DFT results

At the r2SCAN with a full core hole level, an O atom (neighbours Zn at 1.90 Å (which has 4 O), Zn at 1.95 Å (4 O), Zn at 1.97 Å (4 O), Zn at 2.05 Å (4 O)) in amorphous In-Zn-O with In:Zn = 1:3 (defect-free, quenched sample 7, 1 eV broadening, energy scale calibrated to ZnO's measured peak) (remark: such values missed their lab check; a learned potential made the glass) shows an O K-edge onset energy (σ = 0.25 Mb) of 532.20 eV, an O K-edge XAS intensity-weighted average energy (IWAE, 528–548 eV) of 538.77 eV, a location of the 1st of 2 maxima in the O K-edge absorption cross-section of 535.6 eV and an absorption peak position E_peak at the O K edge (peak 2 of 2) of 540.4 eV.
According to LAK with a full core hole on r2SCAN geometries, an O atom (of a hydroxyl; neighbours Zn at 2.04 Å (which has 5 O), In at 2.23 Å (5 O), In at 2.36 Å (6 O); H at 0.992 Å; 0.99 Å from the defect) at interstitial H (charge +1; as a hydroxyl; nearest metals Zn at 2.4 Å, In at 2.6 Å, Zn at 2.7 Å, In at 2.7 Å and In at 2.8 Å) in amorphous In-Zn-O with In:Zn = 5:1 (1 eV broadening, energy scale calibrated to ZnO's measured peak) (remark: such values missed their lab check; a learned potential made the glass) has an O K-edge onset energy (σ = 0.25 Mb) of 533.34 eV, an O K-edge XAS intensity-weighted average energy (IWAE, 528–548 eV) of 539.39 eV and an oxygen K-shell absorption peak energy Ep (only peak) of 538.7 eV.
At the r2SCAN with a full core hole level, an O atom (neighbours Ga at 1.82 Å (which has 4 O), Ga at 1.85 Å (4 O), In at 2.15 Å (5 O); 3.75 Å from the defect) at an O vacancy (charge +2; the missing O was bonded to 1 In, 1 Ga and 2 Zn; nearest metals Zn at 1.9 Å, Ga at 2.2 Å, In at 2.6 Å, Zn at 2.7 Å and Zn at 3.0 Å) in low-density a-InGaZnO4 (ρ = 4.75 g/cm³) (1 eV broadening, energy scale calibrated to ZnO's measured peak) (remark: such values missed their lab check; a learned potential made the glass; includes a lasting rearrangement of the glass) shows an O K-edge onset energy (σ = 0.25 Mb) of 532.21 eV, an O K-edge XAS intensity-weighted average energy (IWAE, 528–548 eV) of 539.01 eV, a location of the 1st of 5 maxima in the O K-edge absorption cross-section of 535.3 eV, an absorption peak position E_peak at the O K edge (peak 2 of 5) of 537.0 eV, an O K-edge photoabsorption peak location (no. 3 of 5) of 543.0 eV and an O K-edge NEXAFS peak position (4th of 5) of 545.3 eV.
According to LAK with a full core hole on r2SCAN geometries, an O atom (neighbours Ga at 1.80 Å (which has 4 O), Zn at 1.88 Å (4 O), Zn at 1.93 Å (5 O)) in amorphous Ga-Zn-O with Ga:Zn = 1:2 (defect-free, quenched sample 2, 1 eV broadening, energy scale calibrated to ZnO's measured peak) (remark: such values missed their lab check; a learned potential made the glass) has an O K-edge onset energy (σ = 0.25 Mb) of 532.28 eV, an O K-edge XAS intensity-weighted average energy (IWAE, 528–548 eV) of 538.81 eV, a location of the 1st of 4 maxima in the O K-edge absorption cross-section of 534.2 eV, an absorption peak position E_peak at the O K edge (peak 2 of 4) of 536.8 eV, an O K-edge photoabsorption peak location (no. 3 of 4) of 538.8 eV and an O K-edge NEXAFS peak position (4th of 4) of 542.3 eV.
At the r2SCAN with a full core hole level, an O atom (of a hydroxyl; neighbours Ga at 1.88 Å (which has 4 O), Ga at 1.88 Å (4 O); H at 1.015 Å; 1.01 Å from the defect) at interstitial H (charge +1; as a hydroxyl; nearest metals Ga at 2.4 Å, Ga at 2.6 Å, Zn at 2.6 Å, Ga at 2.6 Å and Zn at 3.2 Å) in amorphous Ga-Zn-O with Ga:Zn = 2:1 (1 eV broadening, energy scale calibrated to ZnO's measured peak) (remark: such values missed their lab check; a learned potential made the glass) shows an O K-edge onset energy (σ = 0.25 Mb) of 534.36 eV, an O K-edge XAS intensity-weighted average energy (IWAE, 528–548 eV) of 539.75 eV and an oxygen K-shell absorption peak energy Ep (only peak) of 539.3 eV.
At the r2SCAN with half a core hole level, an O atom (neighbours Zn at 1.94 Å (which has 4 O), Zn at 1.94 Å (5 O), Zn at 2.10 Å (4 O), In at 2.19 Å (6 O)) in a-In–Ga–Zn–O with cation ratio In:Ga:Zn = 2:1:3 (defect-free, quenched sample 6, 1 eV broadening, energy scale calibrated to ZnO's measured peak) (remark: such values missed their lab check; a learned potential made the glass) shows an O K-edge onset energy (σ = 0.25 Mb) of 531.70 eV, an O K-edge XAS intensity-weighted average energy (IWAE, 528–548 eV) of 539.00 eV, a location of the 1st of 4 maxima in the O K-edge absorption cross-section of 533.9 eV, an absorption peak position E_peak at the O K edge (peak 2 of 4) of 536.8 eV, an O K-edge photoabsorption peak location (no. 3 of 4) of 538.3 eV and an O K-edge NEXAFS peak position (4th of 4) of 543.4 eV.
According to r2SCAN with half a core hole, an O atom (neighbours Ga at 1.84 Å (which has 4 O), Ga at 1.88 Å (5 O), Ga at 1.94 Å (4 O)) in amorphous Ga-Zn-O with Ga:Zn = 5:1 (defect-free, quenched sample 1, 1 eV broadening, energy scale calibrated to ZnO's measured peak) (remark: such values missed their lab check; a learned potential made the glass) has an O K-edge onset energy (σ = 0.25 Mb) of 533.19 eV, an O K-edge XAS intensity-weighted average energy (IWAE, 528–548 eV) of 539.43 eV, a location of the 1st of 3 maxima in the O K-edge absorption cross-section of 534.6 eV, an absorption peak position E_peak at the O K edge (peak 2 of 3) of 536.2 eV and an O K-edge photoabsorption peak location (no. 3 of 3) of 539.3 eV.
At the LAK with a full core hole on r2SCAN geometries level, an O atom (neighbours Ga at 1.83 Å (which has 4 O), Zn at 1.93 Å (4 O), Zn at 2.02 Å (4 O), Zn at 2.19 Å (5 O)) in a-In–Ga–Zn–O with cation ratio In:Ga:Zn = 2:3:1 (defect-free, quenched sample 2, 1 eV broadening, energy scale calibrated to ZnO's measured peak) (remark: such values missed their lab check; a learned potential made the glass) shows an O K-edge onset energy (σ = 0.25 Mb) of 532.62 eV, an O K-edge XAS intensity-weighted average energy (IWAE, 528–548 eV) of 538.31 eV, a location of the 1st of 2 maxima in the O K-edge absorption cross-section of 535.3 eV and an absorption peak position E_peak at the O K edge (peak 2 of 2) of 543.3 eV.